Computed values

formula	space group	theory	reflectivity at 450 nm [%]	reflectivity at 550 nm [%]	reflectivity at 633 nm [%]	reflectivity at 650 nm [%]
Ba3SrAu4	Im-3m	DFT (r2SCAN)	18	39	49	49
CaNiAsH2	P6_3/mmc, No. 194	DFT (r2SCAN)	44	39	34	34
La2C2Cl	C2/c	DFT (r2SCAN)	35	48	49	51
Mg2Co12P7	P-6, No. 174	DFT (r2SCAN)	48	53	55	55
Ba2PtInO6	Fm-3m	DFT (r2SCAN)	20	14	16	17
Zr2Ni3Pt3	Pmmm, No. 47	DFT (r2SCAN)	60	61	60	60
TiIrZn	P-3m1, No. 164	DFT (r2SCAN)	49	53	58	59
ordered CaPt2In0.5Ga1.5	P-4m2, No. 115	DFT (r2SCAN)	52	70	69	69
Sc2MgMnC	P4/mmm, No. 123	DFT (r2SCAN)	44	47	51	49
Ba3Pd2Au3	Cmcm	DFT (r2SCAN)	38	37	43	43
La3Mg5	Im-3m	DFT (r2SCAN)	60	59	59	59
MgZr2Ru5B2	P4/mbm	DFT (r2SCAN)	49	46	48	48
La3Au4Sn2	C2/m	DFT (r2SCAN)	44	50	55	55
Ba2In2Bi5	P4/mmm	r²SCAN+rVV10	62	62	65	66
Ti2Ni9Cu	P4/mmm	DFT (r2SCAN)	66	63	66	67
Mg4PtCu	I422, No. 97	DFT (r2SCAN)	73	79	78	78
CaAuIn	P6_3/mmc, No. 194	DFT (r2SCAN)	55	59	58	63
YPdPtAl	P6_3mc, No. 186	DFT (r2SCAN)	39	47	64	65
Li3CuP3	C2/m	DFT (r2SCAN)	27	27	25	24
La6Ge3SeS2	C2/m, No. 12	r²SCAN+rVV10	33	29	32	33
ThBi	Pm-3m	r²SCAN+rVV10	59	53	49	48
Sc2BiS	R-3m, No. 166	DFT (r2SCAN)	45	46	46	46
Sr2NiRhIn4	Amm2	DFT (r2SCAN)	47	45	53	54
MgPd3In3	R-3m	DFT (r2SCAN)	48	53	62	67